Simulation summary

When an oxygen vacancy near the a-Al$_{2}$O$_{3}$/β-Ga$_{2}$O$_{3}$($\bar{2}$01) interface (6.0 Å into the β-Ga$_{2}$O$_{3}$ layer from interface 1, site with 4 gallium neighbours) is calculated with r2SCAN meta-GGA (remark: one site in one model; a metastable level in HSE06; the same calculation in HSE06 missed its lab check), the (+2/+1) charge transition level above the VBM of β-Ga$_{2}$O$_{3}$ is 2.59 eV and the (+1/0) charge transition level above the VBM of β-Ga$_{2}$O$_{3}$ is 1.98 eV.